Computed values

| crystal | symmetry | system | method | result |
|---|---|---|---|---|
| HfSe$_2$Te$_2$Zr | - | ultrathin sheet, under an in-plane biaxial strain of -1.5% | CHGNet 0.3.0 (machine-learned potential) | E$_{strain}$ 1.627 meV atom⁻¹; mean normal membrane stress (tension positive) -0.400 N/m |
| Ca$_3$Cl$_3$P perovskite | - | [110], [001] shear strain component = +1.2% | PBE+D3 | E$_{strain}$ 0.240 meV atom⁻¹; shear component of the stress tensor 0.248 GPa |
| BiS$_3$Sb | - | ultrathin sheet, under an in-plane biaxial strain of +6% | PET-MAD-S 1.6 (machine-learned potential) | E$_{strain}$ 48.45 meV atom⁻¹; mean normal membrane stress (tension positive) 4.354 N/m |
| Hf2Ge | I4/mcm | -2% biaxial strain in the (001) plane | MACE-MPA-0 (machine-learned potential) | E$_{strain}$ 13.90 meV atom⁻¹; mean biaxial stress (tension positive) -5.821 GPa |
| BaO$_6$PbSn$_2$ | P4/mmm, #123 | -0.8% strain applied along the [110] axis | r2SCAN+rVV10 | E$_{strain}$ 0.759 meV atom⁻¹; σ (uniaxial, tension positive) -2.050 GPa |
| tetragonal BaO$_3$Ti | - | (100) biaxial strain, ε = +0.5% | MACE-MPA-0 (machine-learned potential) | E$_{strain}$ 0.356 meV atom⁻¹; mean biaxial stress (tension positive) 0.835 GPa |
| Ge₃SSeTe | No. 8 | +2.4% uniaxial strain along [001] | PET-OMAD-S (machine-learned potential) | E$_{strain}$ 1.255 meV atom⁻¹; σ (uniaxial, tension positive) 0.727 GPa |
| ordered Sn$_{0.5}$Si$_{0.5}$O$_2$ | C2/m, #12 | (100)-plane biaxial strain: +2%, cell clamped out of plane | DFT (PBEsol) | E$_{strain}$ 3.841 meV atom⁻¹; mean biaxial stress (tension positive) 1.560 GPa |
| wüstite (FeO) | - | [110], [001] shear strain component = +3.38% | PET-OMat-S (machine-learned potential) | E$_{strain}$ 1.750 meV atom⁻¹; shear component of the stress tensor 1.601 GPa |
| SiC | Imm2 | -3% biaxial strain in the (001) plane | GFN1-xTB (tight binding) | E$_{strain}$ 21.09 meV atom⁻¹; mean biaxial stress (tension positive) -9.951 GPa |
| tetragonal O$_3$SnSr | I4/mcm, #140 | (100) biaxial strain, ε = -1.5% | DFT (PBEsol) | E$_{strain}$ 5.934 meV atom⁻¹; mean biaxial stress (tension positive) -4.662 GPa |
| NbW$_7$ | P$\bar{4}$m2, #115 | +1.6% strain applied along the [100] axis | PET-OMat-S (machine-learned potential) | E$_{strain}$ 5.733 meV atom⁻¹; σ (uniaxial, tension positive) 6.546 GPa |